* InLuF6 (Fm-3m): DFT (r2SCAN) formation energy -3.56 eV per atom
* Li6FeH8 (Fm-3m): DFT (r2SCAN) formation energy -0.40 eV per atom
* Li5Sr2Ag5 (Pmmm): DFT (r2SCAN) formation energy -0.19 eV per atom
* Sn2MnNa2S6 (C2/m): DFT (r2SCAN) formation energy -0.91 eV per atom
* InAu2Mg8 (Imm2): DFT (r2SCAN) formation energy -0.30 eV per atom
* Nb6InTe8 (P-6): DFT (r2SCAN) formation energy -0.51 eV per atom
* SnBaS2 (Pnma): r²SCAN+rVV10 formation energy -1.47 eV per atom
* Ir9RhW2 (P4/mmm): DFT (r2SCAN) formation energy -0.23 eV per atom